When the (100) surface of TeSe in C2 (22.3 Å film) is calculated with DFT-PBEsol, the average nearest-neighbour interatomic distance is 2.617 Å, the film thickness (nucleus to nucleus) is 20.34 Å and the smallest interatomic separation is 2.534 Å.

We ran DFT-PBE on the (11-20) face of ordered ZnS0.2Se0.8 in R3m (d_slab = 8.0 Å) and found that its average nearest-neighbour interatomic distance is 2.393 Å, its film thickness (nucleus to nucleus) is 6.495 Å and its smallest interatomic separation is 2.285 Å.

When the (110) face of half-Heusler yttrium platinum bismuth (d_slab = 4.8 Å) is calculated with DFT-r2SCAN, the average nearest-neighbour interatomic distance is 2.712 Å, the film thickness (nucleus to nucleus) is 2.783 Å and the smallest interatomic separation is 2.631 Å.

We ran DFT-PBE on a film, in (110) orientation, of NiZn (~8 Å thick, outermost Zn replaced by Pt) and found that its average nearest-neighbour interatomic distance is 2.501 Å, its out-of-plane distance between the outermost atoms is 5.889 Å and its dNN between a substituted site and the rest of the film is 2.524 Å.

When the (101) face of tetragonal thallium indium selenide (d_slab = 7.8 Å) is calculated with DFT-PBEsol, the average nearest-neighbour interatomic distance is 2.680 Å, the film thickness (nucleus to nucleus) is 6.110 Å and the smallest interatomic separation is 2.436 Å.

When the (010) surface of CoPtAl2 in Pmc21 (5.2 Å film) is calculated with DFT-PBEsol, the average nearest-neighbour interatomic distance is 2.408 Å, the film thickness (nucleus to nucleus) is 4.035 Å and the smallest interatomic separation is 2.384 Å.

When a 2D sheet of SnSSe in C2/m (1-layer) is calculated with PBE+D3(BJ), the average nearest-neighbour interatomic distance is 2.631 Å, the out-of-plane distance between the outermost atoms is 3.261 Å, the cell parameter a is 3.742 Å and the unit cell dimension b is 6.464 Å.

When the (11-20) face of Y2Ni2SiTe in R3m (d_slab = 6.4 Å) is calculated with DFT (LDA), the average nearest-neighbour interatomic distance is 2.465 Å, the film thickness (nucleus to nucleus) is 4.765 Å and the smallest interatomic separation is 2.336 Å.

When the (110) surface of HgTe in F-43m (11.5 Å film) is calculated with DFT-PBEsol, the average nearest-neighbour interatomic distance is 2.778 Å, the film thickness (nucleus to nucleus) is 9.627 Å and the smallest interatomic separation is 2.755 Å.

When the (100) face of ScZr3Si4 in Imm2 (d_slab = 5.7 Å) is calculated with DFT-PBE, the average nearest-neighbour interatomic distance is 2.563 Å, the film thickness (nucleus to nucleus) is 4.036 Å and the smallest interatomic separation is 2.388 Å.

When the (11-20) face of In4GaP2As3 in R3m (d_slab = 8.4 Å) is calculated with DFT-PBEsol, the average nearest-neighbour interatomic distance is 2.520 Å, the film thickness (nucleus to nucleus) is 7.133 Å and the smallest interatomic separation is 2.351 Å.

We ran PBE+D3(BJ) on a 2D sheet of In5GaSe6 in Cm (1-layer) and found that its average nearest-neighbour interatomic distance is 2.612 Å, its out-of-plane distance between the outermost atoms is 5.476 Å, its cell parameter a is 3.984 Å and its unit cell dimension b is 20.70 Å.

We ran DFT-PBEsol on the (10-10) face of WTeO6 in R-3 (d_slab = 5.9 Å) and found that its average nearest-neighbour interatomic distance is 1.797 Å, its film thickness (nucleus to nucleus) is 6.871 Å and its smallest interatomic separation is 1.690 Å.

When the (001) surface of rock-salt ZnO in Fm-3m (8.5 Å film) is calculated with DFT-PBEsol, the average nearest-neighbour interatomic distance is 2.123 Å, the film thickness (nucleus to nucleus) is 6.443 Å and the smallest interatomic separation is 2.108 Å.

We ran DFT-PBEsol on the (11-20) face of rhombohedral germanium(II) telluride (d_slab = 6.2 Å) and found that its average nearest-neighbour interatomic distance is 2.670 Å, its film thickness (nucleus to nucleus) is 4.034 Å and its smallest interatomic separation is 2.564 Å.

We ran DFT-PBE on the (110) surface of MgIn in P4/mmm (9.3 Å film) and found that its average nearest-neighbour interatomic distance is 3.172 Å, its film thickness (nucleus to nucleus) is 7.180 Å and its smallest interatomic separation is 3.165 Å.